Within DFT-HSE06, KLaCl$_4$ (P4/mmm) (on the lattice of KLaBr4) is found to have a theoretical lowest direct band-gap energy E$_{dir}$ of 5.270 eV, a Voigt–Reuss–Hill shear modulus of 7.52 GPa, a Young's modulus E in the Hill approximation of 18.79 GPa, a stiffness matrix element C11 of 35.13 GPa, a stiffness matrix element C12 of 16.24 GPa and a stiffness matrix element C13 of 0.11 GPa.